First-principles data

We ran r²SCAN+U on RbMnScF6 (P312) and found that its nearest-neighbour bond length d(Sc–F) is 2.02 Å, its nearest-neighbour bond length d(Mn–F) is 2.13 Å and its nearest-neighbour bond length d(Rb–F) is 2.84 Å.
When ScTiFe4 (F-43m) is calculated with r2SCAN, the nearest-neighbour Fe–Fe distance is 2.45 Å, the nearest-neighbour bond length d(Sc–Fe) is 2.88 Å and the nearest-neighbour bond length d(Ti–Fe) is 2.88 Å.